DFT results

compound, space group, functional, resistivity at 300 K [μΩ cm]
antiperovskite La3AlN, Pm-3m, DFT (PBEsol), 32.3